MoSeTe (R3m, No. 160) (strained +4.5% in shear between [1-100] and [11-20]) was studied in vdW-DF2, where its E(ε) − E(0) equals 6.700 meV per atom and its shearing stress equals 1.804 GPa.